First-principles data

CoSi2 (111) (Fm-3m) with a Mg(OH)2 (0001) (P-3m1) overlayer by r2SCAN+rVV10 (remark: this method missed its lab check) => static dielectric constant ε⊥ of the film perpendicular to its plane 4.05
Na (110) deposited on B-terminated aluminium diboride-structured TaB2 (0001) by r2SCAN+rVV10 => ideal work of separation 1.96 J/m², metal–substrate work of adhesion Wa (not exceeding 2σ_metal) 0.53 J/m², Young's contact angle 0 deg, interfacial spacing d 2.13 Å
MoSe2 (0001) (P63/mmc) deposited on Ta2O5 (100) (C2/c) by r2SCAN+rVV10 with HSE06 band edges => VBO (MoSe2 relative to Ta2O5) 3.47 eV, CBO (MoSe2 relative to Ta2O5) 0.19 eV
CuAu (101) deposited on A-type sesquioxide-structured La2O3 (0001) by r2SCAN+rVV10 (remark: this method failed a lab check: a work of adhesion's change between two substrates) => ideal work of separation 0.94 J/m², metal–substrate work of adhesion Wa (not exceeding 2σ_metal) 0.94 J/m², Young's contact angle 110 deg
a-SiO2/mostly crystalline HfO2 interface with a 50/50 Dy/P mixed-oxide layer by r2SCAN meta-GGA (remark: a learned potential made the glass) => threshold voltage shift -0.204 V, extra thickness 3.204 Å, energy per cation with respect to the bulk crystalline oxide -0.673 eV
Ti3Pt5 on top of ZnO (0001) by r2SCAN meta-GGA => interfacial energy -0.24 J/m²
ZrNi3 on top of 6H-SiC (0001) by r2SCAN meta-GGA => interfacial energy 0.96 J/m²
film of a-Ta0.8Ca0.2O2.2 on GaN by dielectric-dependent PBE0 (remark: a learned potential made the glass) => calculated dielectric film band gap (Eg) 5.602 eV
RuAl (110) deposited on X2 oxyorthosilicate-structured Y2SiO5 (−111) by r2SCAN+rVV10 (remark: this method failed its lab check) => ideal work of separation 1.25 J/m², metal–substrate work of adhesion Wa (not exceeding 2σ_metal) 1.25 J/m², Young's contact angle 122 deg
MgTiO3 (0001) (R-3) with a MoSe2 (0001) (P63/mmc) overlayer by r2SCAN+rVV10 => ideal work of separation 0.42 J/m², minimum atom–atom distance between film and substrate 2.79 Å, interfacial dipole -0.16 eV
Ca3Ti2O7 (100) (Cmc21) with a SrBi2Ta2O9 (100) (Cmc21) overlayer by r2SCAN+rVV10 => ideal work of separation 1.75 J/m², minimum atom–atom distance between film and substrate 2.28 Å, interfacial dipole 3.04 eV
PtP2 (100) (Pa-3) with a CaZn2As2 (10-11) (P-3m1) overlayer by r2SCAN+rVV10 => ideal work of separation 0.93 J/m², minimum atom–atom distance between film and substrate 2.30 Å, interfacial dipole -1.55 eV
crystalline MoTiC2/a-ZrO2, with 2 interfacial O atoms per nm² by r2SCAN with HSE06 band edges (remark: a learned potential made the glass; doubtful) => ΦBp 4.056 eV
YOF (0001) (R-3m) deposited on SnSb2Te4 (0001) (R-3m) by r2SCAN+rVV10 with HSE06 band edges => VBO (YOF relative to SnSb2Te4) -2.74 eV, CBO (YOF relative to SnSb2Te4) 3.70 eV
Ca5Si3 on top of Si (111), with interfacial Zn by r2SCAN with HSE06 band edges (remark: this method failed its lab check) => ΦBn 0.59 eV, ΦBp 0.53 eV
MoO2 (001) (P42/mnm) with a Zr3GeO8 (001) (I-42m) overlayer by r2SCAN+rVV10 (remark: an idealized interface; this method failed its lab check) => inverse interface capacitance 1/Ci (ions frozen) 3.5 m²/F, extra SiO₂-equivalent thickness with electronic screening only 1.2 Å